Compound & Case & Method & Remark & Defect level above the Si₀.₇₅Ge₀.₂₅ VBM for a change of charge from +2 to +1 with atoms frozen in the initial-state geometry [eV] & Reorganisation energy released in charge state +1 after vertical charge transition from +2 [eV] & Defect level above the Si₀.₇₅Ge₀.₂₅ VBM for a change of charge from +1 to +2 with atoms frozen in the initial-state geometry [eV] & Reorganisation energy released in charge state +2 after vertical charge transition from +1 [eV] & Mass-weighted structural difference between the equilibrium geometries in charge states +2 and +1 [amu^½ Å] \\
\hline
a Ge vacancy near the interface of pseudomorphic Si on Si0.75Ge0.25(001) & 2.1 Å into the Si0.75Ge0.25 from interface 1, at a site bonded to 4 Si & HSE06 & one site in one model; one charge is only metastable; this method missed its lab check & -0.02 & 0.13 & -0.32 & 0.17 & 4.7 \\